Task: estimate the DFT (LDA) result for monoclinic Mg2Zn(001) surface (space group C2/c) (film 7.5 angstroms in thickness) (remark: doubtful: it includes the strain energy of another functional's geometry).
Answer: surface energy 0.69 J/m2

Task: estimate the r2SCAN+SOC result for sulfur-site phosphorus (PS) in cubic PaSO (space group F-43m) (1 of 8 replaced).
Answer: density of states within about 0.4 eV of the Fermi level 1.071 states/eV per atom

Task: estimate the SevenNet-0 (machine-learned potential) result for monoclinic SnSiO4 (space group P21).
Answer: bulk modulus 29 GPa

Q: What does DFT (LDA) give for monoclinic Cd3ZnS2Se2 (space group Cm) (remark: doubtful: it includes the strain energy of another functional's geometry)?
A: The energy of formation is -0.62 eV/atom.